First-principles data

[r2SCAN ΔSCF on r2SCAN+rVV10 geometries] pristine GaN(10-10), As atom (bonded to 3 H, and to Ga of the surface) of intact adsorbed AsH3, adsorbed at an areal density of 1.01/nm² (remark: its lab check passed, but had no case like this; its calibration, in a metal, may not carry over): As 3d5/2 core-level binding energy (CLBE, from the surface's pre-adsorption vacuum level, aligned to one measured peak) = 48.57 eV
[HSE06 ΔSCF on r2SCAN+rVV10 geometries] pristine GaAs(110), surface As atom (bonded to H and 3 Ga; 0.4 Å below the adsorbate-free surface's top heavy atom) beside the adsorbed product of the step H2O → OH* + H* (H2O dissociates at a bond to H), adsorbed at an areal density of 0.74/nm² (remark: its lab check passed, but had no case like this; its calibration, in a metal, may not carry over; the product may have lower forms): As 3d5/2 core-level binding energy (CLBE, from the surface's pre-adsorption vacuum level, aligned to one measured peak) = 46.33 eV
[HSE06 ΔSCF on r2SCAN+rVV10 geometries] bare (101) surface of anatase TiO2, As atom (bonded to 3 H, and to Ti of the surface) of intact adsorbed AsH3, adsorbed at an areal density of 0.86/nm² (remark: its lab check passed, but had no case like this; its calibration, in a metal, may not carry over): As 3d5/2 core-level binding energy (CLBE, from the surface's pre-adsorption vacuum level, aligned to one measured peak) = 48.60 eV
[r2SCAN ΔSCF on r2SCAN+rVV10 geometries] bare Si0.5Ge0.5(100), with buckled dimers (p(2×2)), As atom (in AsH2; bonded to 2 H, and to Si of the surface) of reacted AsH3 (split into AsH2 (on Si) and H (on Si)), coverage 0.82 per nm² (remark: its lab check passed, but had no case like this; one random arrangement of the alloy; its calibration, in a metal, may not carry over; other products may be lower): As 3d5/2 core-level binding energy (CLBE, from the surface's pre-adsorption vacuum level, aligned to one measured peak) = 46.26 eV